formula  space group  case  theory  remark  defect formation energy [eV]
PbSn2SSe2  I4/mmm  neutral Sn vacancy, 30-atom cell, from the pure elements  DFT-r2SCAN  doubtful: the cells may differ in a second way, such as a distortion that only some of them made, so their differences needn't come from the stated change  0.49
Sr3Ta2TiO9  P-3m1  neutral Ti-on-Sr antisite (site 2 of 2), 45-atom cell, from the pure elements  MS-PBEl  doubtful: it includes the strain energy of another functional's geometry  3.76
InGa5AlAs7  R3m, No. 160  neutral V_Ga (site 1 of 5), 42-atom supercell, elemental reference states  DFT-PBEsol  doubtful  3.28
TiTaNb6  Amm2, No. 38  neutral V_Ta, 32-atom supercell, elemental reference states  DFT-HSE06  doubtful: it includes the strain energy of another functional's geometry  2.58
Na3NbS2Se2  Fmm2  neutral Se-on-Nb antisite, 32-atom cell, from the pure elements  r2SCAN+rVV10  doubtful: it includes the strain energy of another functional's geometry  4.57
rubidium calcium chloride  R3c, No. 161  neutral Rb_Ca, 40-atom supercell, elemental reference states  DFT-r2SCAN  -  5.49
Nb8Mn  I4/mmm, No. 139  neutral V_Nb (14-fold site), manganese-rich, 27 atoms/cell  DFT-PBEsol  -  3.43
Zr3B4  Immm  neutral H interstitial, 35-atom cell, B-rich  rev-vdW-DF2  doubtful: it includes the strain energy of another functional's geometry  -0.71
HfZr3WC5  R3m, No. 160  neutral V_Zr (site 1 of 3), 30-atom supercell, elemental reference states  DFT-PBEsol  -  9.41
Sr5Ge2Sb  Fmmm, No. 69  neutral V_Sb, 32-atom supercell, elemental reference states  DFT-HSE06  doubtful: it includes the strain energy of another functional's geometry  3.62
PbSnS2  C2/m, No. 12  neutral V_S (site 4 of 4), 48-atom supercell, elemental reference states  DFT-PBEsol  -  1.99
ZrPtPd2  P4/mmm  neutral Pd-on-Zr antisite, 32-atom cell, from the pure elements  SCAN+rVV10  doubtful: it includes the strain energy of another functional's geometry  3.55